GeNi₂O₄ [Fd-3m, No. 227], temperature: 300 by Boltzmann equation in PET-OMat, on a structure that the potential relaxed and DFT didn't → off-diagonal share of the lattice thermal conductivity at 300 K in an MLIP-based BTE calculation 1.79 %, 4ph share of the total scattering rate of heat-carrying phonons at 300 K (phonon BTE with an ML potential) 3.4 %, phonon mean free path at 50% cumulative lattice thermal conductivity at 300 K (BTE, machine-learning potential) 112.3 nm, lattice contribution to the a-axis thermal conductivity at 300 K (MLFF + BTE) 28.53 W m⁻¹ K⁻¹, phononic thermal conductivity κ_ph parallel to the crystallographic b axis at 300 K from the BTE with a machine learning potential (MLP) 28.53 W m⁻¹ K⁻¹, c-axis κ_lat at 300 K from Boltzmann transport with a machine-learned force field 28.53 W m⁻¹ K⁻¹
MgGa2GeSb4 [I-4] by r2SCAN+rVV10 → formation energy from the elements -0.13 eV per atom